DFT results

Compound, Space group, System, Functional, Remark, Result
MoN, "Pnma, orthorhombic", "Sc in solid solution, chemical potentials bounded by the elemental phases or spontaneous vacancy formation, competing compounds not considered", r2SCAN, "this method missed its lab check; the perfect host can distort, which makes this less sure; this route is in doubt", "activation energy for Mo-vacancy-mediated diffusion at equilibrium under Mo-rich conditions, referenced to the most stable site 3.56 eV; equilibrium activation energy for diffusion by the Mo vacancy mechanism, relative to its most stable site (N-rich limit) 2.53 eV"
MoC, P-6m2, "dissolved Pd, rich limits set by the pure elements or spontaneous vacancies, ignoring other compounds", RPBE on r2SCAN geometries, the same calculation in r2SCAN missed its lab check, "activation energy for Mo-vacancy-mediated diffusion at equilibrium under Mo-rich conditions, referenced to the most stable site 7.98 eV; equilibrium activation energy for diffusion by the Mo vacancy mechanism, relative to its most stable site (C-rich limit) 7.62 eV"